Relaxed structures from a DFT study of Ni on Ga's site at the perfect screw dislocation in GaAs (F-43m)

They can include metastable forms and reference structures, such as a clean host or a free molecule. Learned potentials proposed many of the starting structures, and made any amorphous part.

The defect in the dipole's cell (As288Ga287Ni, charge -2, net moment 1 μB), relaxed in r2SCAN:
576
Lattice="21.2493 -19.6576 2.0034 20.655 19.6576 -2.0062 0 0 16.0337" pbc="T T T"
Ga 30.11 10.23 -0.965
As 13.844 9.349 -0.751
As 27.779 9.46 -0.753
Ga 13.839 6.898 -0.679
As 25.472 6.176 -0.562
Ga 16.159 10.185 -0.597
Ga 23.128 10.259 -0.567
As 16.156 12.636 -0.563
Ga 25.431 13.558 -0.591
As 18.513 6.123 -0.506
Ga 20.826 6.963 -0.488
As 20.814 9.419 -0.53
As 23.116 12.717 -0.506
Ga 18.463 13.48 -0.472
Ga 18.543 3.671 -0.362
As 18.439 15.93 -0.326
Ga 20.733 16.784 -0.293
Ga 40.708 0.392 0.027
As 20.657 19.233 -0.029
Ga 5.783 0.486 0.114
Ga 30.054 0.493 0.279
As 25.705 -3.656 0.375
Ga 14.122 -2.954 0.383
Ga 28.024 -2.805 0.448
As 5.683 2.926 0.387
Ga 35.884 3.566 0.479
Ga 7.998 3.703 0.619
As 11.853 -3.881 0.695
As 33.618 2.624 0.687
As 8.007 6.169 0.731
As 30.413 -6.925 0.824
Ga 11.811 -6.298 0.778
Ga 31.296 6.95 0.917
As 10.337 9.412 0.975
As 31.29 9.413 0.991
As 9.459 -6.969 1.123
Ga 10.328 6.952 1.058
Ga 32.721 -6.101 1.185
As 28.947 6.246 1.221
Ga 12.669 10.192 1.202
As 32.72 -3.625 1.257
As 12.726 2.788 1.329
Ga 28.968 3.817 1.295
Ga 26.621 10.277 1.293
As 15.018 6.094 1.371
Ga 24.31 6.993 1.449
As 17.328 9.378 1.423
As 24.3 9.451 1.421
As 26.618 12.741 1.365
Ga 14.982 13.476 1.42
Ga 7.039 -2.765 1.53
Ga 15.031 3.637 1.519
As 21.995 6.153 1.524
Ga 17.335 6.924 1.474
Ga 19.641 10.217 1.475
As 19.628 12.671 1.525
Ga 21.936 13.514 1.523
As 4.739 -3.639 1.586
Ga 35.039 -2.823 1.561
As 26.67 2.904 1.581
As 10.71 -0.565 1.661
As 19.713 2.849 1.679
Ga 22.019 3.696 1.664
As 21.901 15.967 1.681
As 34.867 -0.379 1.777
Ga 12.944 0.372 1.917
Ga 26.626 0.434 1.896
As 17.503 -0.452 2.021
As 24.349 -0.396 1.98
Ga 2.275 0.437 2.007
Ga 19.798 0.402 1.965
Ga 37.185 0.351 2.029
As 6.955 -0.329 2.097
As 19.993 -16.813 2.304
Ga 22.291 -15.958 2.314
As 22.2 -3.692 2.282
Ga 17.571 -2.904 2.273
Ga 24.506 -2.836 2.315
As 22.276 -13.502 2.449
As 19.921 -6.991 2.442
Ga 22.231 -6.145 2.441
As 15.269 -3.751 2.404
As 37.16 2.807 2.405
Ga 4.525 3.733 2.409
Ga 17.602 -12.759 2.503
Ga 24.586 -12.661 2.518
As 24.591 -10.202 2.545
Ga 19.925 -9.449 2.495
Ga 15.278 -6.206 2.542
As 15.294 -13.606 2.612
As 17.613 -10.293 2.55
As 26.914 -6.899 2.597
As 29.277 -3.614 2.592
Ga 10.611 -2.912 2.615
Ga 26.905 -9.353 2.673
As 9.172 3.017 2.721
Ga 32.503 3.652 2.713
Ga 12.964 -9.479 2.769
As 12.968 -7.027 2.779
Ga 29.247 -6.078 2.769
Ga 30.051 0.612 2.869
As 32.468 6.118 2.865
Ga 30.115 10.248 3.047
Ga 9.073 0.612 3.067
As 11.522 6.114 3.132
As 33.923 -7.017 3.184
Ga 8.29 -6.099 3.192
Ga 11.521 3.648 3.227
Ga 31.591 -2.886 3.322
As 30.147 3.017 3.256
Ga 13.842 6.925 3.331
Ga 27.79 7.007 3.275
As 13.833 9.384 3.259
As 27.785 9.466 3.272
As 8.315 -3.627 3.364
As 25.472 6.185 3.449
Ga 16.154 10.197 3.407
Ga 23.126 10.251 3.442
As 16.146 12.651 3.437
Ga 25.429 13.548 3.41
As 36.219 -3.73 3.543
As 18.507 6.11 3.501
Ga 20.821 6.954 3.518
As 20.812 9.41 3.477
As 23.117 12.707 3.5
Ga 18.458 13.485 3.537
As 16.218 2.812 3.583
Ga 18.532 3.655 3.647
Ga 25.496 3.727 3.565
Ga 38.519 -2.901 3.699
Ga 3.543 -2.833 3.651
As 23.187 2.887 3.687
As 18.43 15.937 3.686
Ga 20.727 16.79 3.72
As 27.929 -0.323 3.88
As 38.465 -0.452 3.957
As 3.384 -0.393 3.994
As 20.959 -0.424 3.994
Ga 16.265 0.373 3.965
Ga 23.239 0.437 3.962
Ga 33.949 0.362 3.983
Ga 40.746 0.399 4.01
As 20.64 19.239 4.002
As 13.936 -0.48 4.069
Ga 5.649 0.441 4.078
As 23.473 -16.771 4.292
Ga 18.802 -16.005 4.339
As 18.738 -3.726 4.291
Ga 21.039 -2.873 4.258
As 31.694 -0.553 4.283
Ga 18.76 -6.181 4.44
As 25.699 -3.634 4.381
Ga 14.078 -2.925 4.39
Ga 28.006 -2.758 4.431
As 5.705 2.91 4.397
As 18.795 -13.545 4.483
As 25.757 -13.471 4.529
Ga 21.102 -12.7 4.462
As 21.102 -10.241 4.501
Ga 23.416 -9.398 4.533
As 16.452 -7.021 4.532
As 23.412 -6.94 4.471
Ga 35.97 3.619 4.467
Ga 16.453 -9.478 4.571
Ga 25.729 -6.092 4.556
As 33.666 2.779 4.644
Ga 14.136 -12.764 4.654
Ga 28.071 -12.647 4.696
As 14.144 -10.308 4.724
As 28.076 -10.196 4.7
As 11.744 -3.66 4.682
Ga 7.992 3.837 4.68
As 30.415 -6.958 4.839
Ga 11.759 -6.147 4.779
As 7.985 6.259 4.755
Ga 30.403 -9.41 4.927
Ga 31.285 6.945 4.921
As 10.339 9.418 4.987
As 31.285 9.408 4.999
As 9.451 -6.943 5.141
Ga 10.331 6.963 5.065
Ga 32.77 -6.28 5.186
As 28.962 6.165 5.241
Ga 12.667 10.191 5.245
As 32.812 -3.868 5.256
Ga 28.969 3.694 5.337
Ga 26.608 10.288 5.301
As 12.718 2.738 5.367
As 15.012 6.076 5.376
As 17.326 9.372 5.423
As 24.295 9.447 5.432
As 26.602 12.741 5.378
Ga 14.985 13.451 5.443
Ga 7.06 -2.808 5.504
Ga 15.028 3.612 5.534
As 21.99 6.154 5.533
Ga 17.331 6.916 5.48
Ga 24.304 6.989 5.459
Ga 19.641 10.215 5.48
As 19.634 12.67 5.528
Ga 21.944 13.517 5.527
As 4.748 -3.655 5.586
Ga 35.085 -2.942 5.573
As 26.647 2.922 5.587
Ga 9.038 0.559 5.674
As 19.711 2.85 5.685
Ga 22.018 3.7 5.669
As 21.916 15.973 5.682
As 35.133 -0.495 5.919
Ga 19.781 0.4 5.943
Ga 26.743 0.478 5.853
As 17.497 -0.46 5.969
As 6.831 -0.386 6.028
As 24.434 -0.379 5.981
Ga 37.377 0.366 6.024
Ga 12.849 0.332 6.132
Ga 2.274 0.438 6.057
As 20.001 -16.809 6.304
Ga 22.299 -15.962 6.317
As 22.211 -3.682 6.298
Ga 17.561 -2.909 6.268
Ga 24.517 -2.822 6.331
As 15.262 -3.76 6.386
As 37.188 2.805 6.402
Ga 4.523 3.731 6.392
As 22.282 -13.505 6.455
Ga 17.62 -12.74 6.512
Ga 24.591 -12.661 6.527
Ga 19.932 -9.44 6.506
As 19.927 -6.982 6.456
Ga 15.276 -6.215 6.538
Ga 22.239 -6.137 6.453
As 15.31 -13.573 6.624
As 17.62 -10.279 6.563
As 24.587 -10.207 6.553
As 26.902 -6.924 6.6
As 29.229 -3.646 6.574
Ga 12.959 -9.482 6.743
Ga 26.906 -9.38 6.676
As 12.959 -7.025 6.727
As 9.166 2.873 6.654
Ga 29.225 -6.1 6.77
Ga 10.609 -3.012 6.829
Ga 32.449 3.625 6.777
As 31.651 -0.58 6.881
As 32.458 6.099 6.863
Ga 31.575 -3.004 7.143
As 10.695 -0.586 7.084
As 11.506 6.106 7.136
Ga 30.108 10.235 7.056
Ga 8.269 -6.106 7.214
Ga 11.476 3.645 7.203
As 33.916 -7.019 7.257
As 30.126 2.877 7.324
Ga 13.839 6.895 7.338
Ga 27.779 7.017 7.251
As 13.843 9.346 7.267
As 27.777 9.466 7.266
As 8.272 -3.648 7.406
Ga 16.16 10.176 7.414
As 16.159 12.626 7.446
Ga 25.432 13.558 7.427
As 18.513 6.123 7.511
As 25.469 6.18 7.455
Ga 20.826 6.962 7.53
As 20.814 9.418 7.488
Ga 23.128 10.259 7.451
As 23.117 12.716 7.512
Ga 18.465 13.474 7.542
As 36.218 -3.759 7.59
As 16.241 2.818 7.6
Ga 25.491 3.722 7.6
Ga 38.514 -2.909 7.718
Ga 3.561 -2.826 7.652
As 23.18 2.887 7.693
Ga 18.543 3.671 7.656
As 18.443 15.925 7.689
Ga 20.738 16.782 7.721
As 27.783 -0.39 7.949
Ga 33.806 0.311 7.859
Ga 23.23 0.435 7.938
As 38.447 -0.465 8.027
As 3.485 -0.382 8.01
As 20.932 -0.42 7.988
Ga 16.428 0.382 7.97
Ga 40.723 0.395 8.049
As 20.656 19.23 7.995
As 14.186 -0.502 8.057
Ga 5.785 0.485 8.133
As 23.469 -16.768 8.306
Ga 18.826 -15.998 8.347
As 18.722 -3.721 8.297
Ga 21.026 -2.869 8.262
Ga 29.996 0.56 8.296
Ga 18.75 -6.177 8.449
As 25.701 -3.655 8.393
Ga 14.122 -2.953 8.4
As 5.683 2.925 8.406
As 18.803 -13.542 8.49
As 25.76 -13.47 8.541
Ga 21.109 -12.7 8.469
As 21.104 -10.244 8.509
Ga 23.416 -9.402 8.543
As 16.439 -7.016 8.542
As 23.41 -6.948 8.481
Ga 28.021 -2.81 8.479
Ga 35.971 3.591 8.466
Ga 16.443 -9.476 8.581
Ga 25.726 -6.107 8.565
As 33.665 2.723 8.635
Ga 7.997 3.701 8.637
Ga 14.127 -12.756 8.666
Ga 28.067 -12.627 8.741
As 14.123 -10.287 8.731
As 28.075 -10.179 8.727
As 11.853 -3.88 8.714
As 8.005 6.166 8.749
As 30.405 -6.942 8.845
Ga 11.811 -6.296 8.796
Ga 30.408 -9.402 8.94
Ga 31.295 6.942 8.936
As 10.334 9.407 8.995
As 31.292 9.406 9.009
As 9.459 -6.965 9.145
Ga 10.326 6.948 9.076
Ga 32.716 -6.139 9.204
As 28.943 6.251 9.236
Ga 12.665 10.185 9.222
As 32.699 -3.665 9.287
As 12.725 2.788 9.347
Ga 28.965 3.826 9.308
Ga 26.619 10.278 9.313
As 15.017 6.094 9.39
As 17.326 9.378 9.44
As 24.299 9.452 9.44
As 26.617 12.741 9.384
Ga 14.986 13.445 9.433
Ga 7.04 -2.766 9.548
Ga 15.03 3.637 9.537
As 21.994 6.153 9.542
Ga 17.334 6.924 9.491
Ga 24.309 6.994 9.468
Ga 19.639 10.217 9.492
As 19.627 12.67 9.543
Ga 21.935 13.514 9.54
As 4.741 -3.639 9.605
Ga 35.035 -2.927 9.586
As 26.669 2.904 9.593
As 10.71 -0.565 9.679
As 19.713 2.85 9.697
Ga 22.019 3.697 9.683
As 21.9 15.966 9.699
As 34.874 -0.496 9.933
Ga 12.945 0.373 9.935
Ga 26.616 0.433 9.908
As 17.503 -0.453 10.04
As 24.342 -0.397 9.993
Ga 2.274 0.437 10.027
Ga 19.798 0.402 9.985
Ga 37.195 0.354 10.033
As 6.957 -0.33 10.116
As 19.999 -16.811 10.321
Ga 22.298 -15.957 10.332
As 22.198 -3.692 10.299
Ga 17.571 -2.905 10.291
Ga 24.503 -2.837 10.334
As 15.269 -3.752 10.422
As 37.152 2.799 10.427
Ga 4.523 3.732 10.428
As 22.277 -13.501 10.467
Ga 17.615 -12.754 10.519
Ga 24.587 -12.662 10.536
Ga 19.927 -9.449 10.512
As 19.92 -6.991 10.459
Ga 22.231 -6.145 10.46
As 15.303 -13.594 10.622
As 17.615 -10.291 10.567
As 24.589 -10.204 10.563
As 26.91 -6.903 10.614
Ga 15.278 -6.208 10.56
As 29.272 -3.622 10.608
Ga 10.611 -2.911 10.633
Ga 26.902 -9.356 10.691
As 9.172 3.017 10.739
Ga 12.965 -9.482 10.787
As 12.968 -7.029 10.797
Ga 29.241 -6.083 10.789
Ga 32.49 3.61 10.796
Ga 30.064 0.594 10.877
As 32.476 6.086 10.87
Ga 9.074 0.612 11.086
Ga 30.116 10.242 11.065
As 33.918 -7.027 11.21
Ga 8.29 -6.098 11.211
Ga 11.521 3.648 11.245
As 11.521 6.114 11.15
Ga 31.58 -2.875 11.349
As 30.131 2.999 11.265
Ga 27.79 7.002 11.298
As 13.831 9.385 11.28
As 27.785 9.462 11.29
As 8.314 -3.626 11.383
Ga 13.841 6.926 11.35
Ga 16.154 10.196 11.427
Ga 25.427 13.549 11.428
As 18.506 6.112 11.519
As 25.472 6.183 11.466
Ga 20.82 6.956 11.536
As 20.81 9.411 11.495
Ga 23.125 10.251 11.46
As 16.143 12.647 11.462
As 23.114 12.707 11.518
As 36.227 -3.774 11.563
As 16.218 2.812 11.601
Ga 25.499 3.725 11.584
Ga 18.453 13.487 11.553
Ga 38.516 -2.908 11.708
Ga 3.542 -2.833 11.668
As 23.19 2.886 11.704
Ga 18.532 3.657 11.665
As 18.422 15.938 11.703
Ga 20.719 16.79 11.736
As 27.924 -0.327 11.879
As 38.432 -0.464 11.98
As 3.384 -0.394 12.012
As 20.963 -0.424 12.012
Ga 16.265 0.373 11.983
Ga 23.246 0.435 11.983
Ga 40.72 0.392 12.026
As 20.63 19.238 12.015
As 13.936 -0.481 12.086
Ga 33.878 0.295 12.131
Ga 5.649 0.442 12.096
As 23.47 -16.772 12.314
As 18.737 -3.728 12.309
Ga 21.039 -2.874 12.276
As 31.615 -0.585 12.327
Ga 18.805 -16.014 12.36
As 25.7 -3.634 12.396
Ga 14.078 -2.926 12.408
As 5.704 2.91 12.415
As 18.79 -13.552 12.503
As 25.756 -13.472 12.547
Ga 21.1 -12.705 12.481
As 21.1 -10.245 12.519
As 16.451 -7.026 12.55
As 23.411 -6.942 12.488
Ga 18.759 -6.183 12.458
Ga 28.01 -2.759 12.454
Ga 35.955 3.598 12.51
Ga 16.452 -9.484 12.59
Ga 23.414 -9.4 12.551
Ga 25.728 -6.091 12.574
Ga 14.142 -12.778 12.678
Ga 28.069 -12.648 12.715
As 14.143 -10.319 12.74
As 28.074 -10.197 12.718
As 11.744 -3.662 12.699
As 33.663 2.739 12.704
Ga 7.992 3.839 12.697
Ga 11.759 -6.149 12.797
As 7.985 6.261 12.772
Ga 30.399 -9.408 12.946
As 30.412 -6.958 12.857
Ga 31.292 6.922 12.944
As 10.338 9.423 13.004
As 31.288 9.392 13.011
Ga 10.331 6.967 13.083
As 9.451 -6.947 13.158
Ga 32.763 -6.265 13.207
As 32.809 -3.862 13.275
As 28.966 6.15 13.257
Ga 12.665 10.202 13.264
Ga 26.608 10.286 13.318
As 12.719 2.738 13.384
Ga 28.977 3.676 13.378
As 15.012 6.077 13.393
As 17.325 9.376 13.444
As 24.295 9.446 13.448
As 26.601 12.74 13.394
Ga 7.058 -2.807 13.522
As 21.99 6.154 13.55
Ga 17.33 6.919 13.499
Ga 24.305 6.987 13.478
Ga 19.64 10.218 13.498
As 19.63 12.674 13.545
Ga 14.983 13.463 13.468
Ga 21.941 13.519 13.545
As 4.746 -3.655 13.604
Ga 35.092 -2.942 13.575
As 26.649 2.917 13.604
Ga 15.028 3.612 13.552
Ga 9.038 0.56 13.692
As 19.713 2.849 13.701
Ga 22.02 3.699 13.686
As 21.91 15.975 13.699
Ga 26.764 0.473 13.873
As 17.499 -0.461 13.987
As 6.831 -0.386 14.045
As 24.448 -0.381 14
Ga 19.784 0.399 13.961
As 35.054 -0.562 14.056
Ga 12.849 0.332 14.149
Ga 37.287 0.322 14.052
Ga 2.266 0.437 14.07
As 19.986 -16.817 14.331
Ga 22.287 -15.967 14.337
As 22.212 -3.683 14.315
Ga 17.561 -2.91 14.285
Ga 24.52 -2.824 14.348
As 15.262 -3.762 14.402
Ga 4.52 3.732 14.408
As 22.277 -13.508 14.474
Ga 17.612 -12.75 14.535
Ga 24.588 -12.662 14.545
Ga 19.929 -9.444 14.525
As 19.926 -6.986 14.473
Ga 22.238 -6.139 14.471
As 37.15 2.774 14.45
As 15.304 -13.589 14.649
As 17.617 -10.287 14.582
As 24.588 -10.206 14.57
As 26.909 -6.916 14.616
Ga 15.275 -6.217 14.555
As 29.254 -3.616 14.581
Ga 26.907 -9.373 14.693
As 12.958 -7.031 14.743
As 9.167 2.874 14.671
Ga 12.959 -9.49 14.761
Ga 29.232 -6.072 14.783
Ga 10.608 -3.013 14.845
Ga 32.455 3.592 14.877
As 32.457 6.082 14.889
As 31.848 -0.477 14.984
Ga 31.598 -2.889 15.148
As 10.695 -0.586 15.101
Ga 8.269 -6.107 15.23
Ga 11.477 3.647 15.219
As 11.507 6.108 15.152
As 33.914 -7.009 15.276
Ga 27.784 7.009 15.27
As 8.271 -3.649 15.422
As 30.121 2.846 15.362
As 36.208 -3.754 15.615
As 16.242 2.818 15.616
Ga 25.495 3.718 15.619
Ga 38.5 -2.904 15.738
Ga 3.557 -2.825 15.669
As 23.182 2.885 15.71
Ni 33.842 0.373 15.861
As 38.436 -0.463 16.043
As 3.482 -0.381 16.023
As 20.938 -0.42 16.005
As 27.803 -0.387 15.98
Ga 16.428 0.381 15.985
Ga 23.239 0.433 15.955
As 14.186 -0.503 16.073
As 23.465 -16.769 16.323
As 18.723 -3.721 16.314
Ga 21.027 -2.87 16.279
Ga 18.786 -16.018 16.375
As 18.792 -13.556 16.511
Ga 21.099 -12.708 16.487
As 21.101 -10.25 16.526
As 23.41 -6.95 16.498
Ga 18.75 -6.178 16.465
As 25.76 -13.469 16.557
Ga 16.441 -9.478 16.599
Ga 23.413 -9.405 16.559
As 16.438 -7.018 16.559
Ga 25.726 -6.107 16.579
Ga 14.119 -12.763 16.694
As 14.122 -10.292 16.749
As 28.078 -10.172 16.742
Ga 28.067 -12.622 16.757
Ga 30.411 -9.388 16.955
